Q: What does G0W0@ωB97X-D3(BJ)//ωB97X-D3(BJ) give for gaseous Ru(C2Me2)(CO)4 (name: (2-butyne)tetracarbonylruthenium) (remark: not checked against measurements)?
A: The binding energy of occupied level 1, counted from the highest, with levels of like energy grouped is 8.0 eV, the binding energy of occupied level 2, counted from the highest, with levels of like energy grouped is 8.4 eV, the binding energy of occupied level 3, counted from the highest, with levels of like energy grouped is 8.5 eV, the binding energy of occupied level 4, counted from the highest, with levels of like energy grouped is 9.8 eV, the binding energy of occupied level 5, counted from the highest, with levels of like energy grouped is 10.5 eV and the binding energy of occupied level 6, counted from the highest, with levels of like energy grouped is 10.6 eV.

Q: What does G0W0@ωB97X-D3(BJ)//ωB97X-D3(BJ) give for gaseous IrOF2 (name: difluorooxoiridium) (remark: not checked against measurements)?
A: The binding energy of occupied level 1, counted from the highest, with levels of like energy grouped is 10.7 eV, the binding energy of occupied level 2, counted from the highest, with levels of like energy grouped is 10.8 eV, the binding energy of occupied level 3, counted from the highest, with levels of like energy grouped is 11.1 eV, the binding energy of occupied level 4, counted from the highest, with levels of like energy grouped is 11.2 eV, the binding energy of occupied level 5, counted from the highest, with levels of like energy grouped is 14.6 eV and the binding energy of occupied level 6, counted from the highest, with levels of like energy grouped is 15.3 eV.

Q: What does G0W0@ωB97X-D3(BJ)//ωB97X-D3(BJ) give for gaseous Zr(iPr)Cl3 (name: trichloro(isopropyl)zirconium) (remark: not checked against measurements)?
A: The binding energy of occupied level 1, counted from the highest, with levels of like energy grouped is 9.5 eV, the binding energy of occupied level 2, counted from the highest, with levels of like energy grouped is 11.8 eV, the binding energy of occupied level 3, counted from the highest, with levels of like energy grouped is 12.0 eV, the binding energy of occupied level 4, counted from the highest, with levels of like energy grouped is 12.3 eV, the binding energy of occupied level 5, counted from the highest, with levels of like energy grouped is 12.5 eV and the binding energy of occupied level 6, counted from the highest, with levels of like energy grouped is 12.7 eV.

Q: What does G0W0@ωB97X-D3(BJ)//ωB97X-D3(BJ) give for gaseous SiHClBrI (name: bromochloroiodosilane)?
A: The binding energy of occupied level 1, counted from the highest, with levels of like energy grouped is 10.3 eV, the binding energy of occupied level 2, counted from the highest, with levels of like energy grouped is 11.3 eV, the binding energy of occupied level 3, counted from the highest, with levels of like energy grouped is 12.2 eV, the binding energy of occupied level 4, counted from the highest, with levels of like energy grouped is 13.6 eV, the binding energy of occupied level 5, counted from the highest, with levels of like energy grouped is 14.1 eV and the binding energy of occupied level 6, counted from the highest, with levels of like energy grouped is 14.5 eV.

Q: What does G0W0@ωB97X-D3(BJ)//ωB97X-D3(BJ) give for gaseous HfOCl (name: chlorooxohafnium) (remark: not checked against measurements)?
A: The binding energy of occupied level 1, counted from the highest, with levels of like energy grouped is 7.9 eV, the binding energy of occupied level 2, counted from the highest, with levels of like energy grouped is 11.1 eV, the binding energy of occupied level 3, counted from the highest, with levels of like energy grouped is 11.5 eV, the binding energy of occupied level 4, counted from the highest, with levels of like energy grouped is 11.5 eV, the binding energy of occupied level 5, counted from the highest, with levels of like energy grouped is 12.1 eV and the binding energy of occupied level 6, counted from the highest, with levels of like energy grouped is 12.3 eV.